| Formula | Space group | System | Method | Result |
|---|---|---|---|---|
| Br₄CsKPd | Pmmm | applied [100]–[010] shear of +2.25% | PET-OMat-S (machine-learned potential) | E_strained − E_unstrained 0.232 meV per atom; shear stress τ 0.078 GPa |
| AlAs₃Ga₃Sb | P3m1 | ε_biax = +2.4% in the (10-10) plane, all other strains zero | GFN1-xTB (tight binding) | E_strained − E_unstrained 11.60 meV per atom; average in-plane stress (tensile positive) 2.994 GPa |
| 1T-HfSe2 | P-3m1 | -1.5% biaxial strain in the (0001) plane | LDA | E_strained − E_unstrained 5.137 meV per atom; average in-plane stress (tensile positive) -2.359 GPa |
| CoCrSi₂ | P2₁ | applied [001]–[010] shear of +2.25% | MACE-MPA-0 (machine-learned potential) | E_strained − E_unstrained 1.883 meV per atom; shear stress τ 2.314 GPa |